Simulation summary

When ordered ZnSe<sub>0.5</sub>Te<sub>0.5</sub> (Pmc2<sub>1</sub>) (Pm-ordered, unlike-pair fraction 67%) is calculated with PET-OMat-S (machine-learned potential), the energy relative to the ordered P3m1 structure is -11.77 meV/atom.